DFT results

According to DFT-PBEsol, Zr3Ti3N (P1) has a V/N of 17.5 Å³/atom.
According to DFT-r2SCAN, BaCuGa2 (Cmcm) has a V/N of 22.8 Å³/atom.
At the WC level, HgZnSe2 (I-42d) shows a V/N of 25.9 Å³/atom.
At the SevenNet-l3i5 (machine-learned potential) level, SnNi2SeS2 (C2/m) shows a V/N of 19.2 Å³/atom.
According to rev-vdW-DF2, Bi2Sb4Se9 (P-1) has a V/N of 27.8 Å³/atom.
At the r2SCAN+SOC level, Ag2Au6Al (Immm) shows a V/N of 17.0 Å³/atom.
According to DFT-r2SCAN, TiNb2Mo6 (P-1) has a V/N of 16.1 Å³/atom.
At the DFT-PBEsol level, VCu2 (Immm) (remark: doubtful: it relaxed to a cell whose proportions differ from the given one's by over 8%) shows a V/N of 11.9 Å³/atom.
According to PET-MAD-S 1.6 (machine-learned potential), Mg4AuZn3 (R-3m) has a V/N of 17.3 Å³/atom.
At the DFT-r2SCAN level, CuSbSe (Pmn21) shows a V/N of 21.4 Å³/atom.
According to DFT-PBEsol, Hf3TiTa4Si4 (Amm2) has a V/N of 17.1 Å³/atom.
According to HSE06+D3, HfP2O6F2 (P-3m1) has a V/N of 13.9 Å³/atom.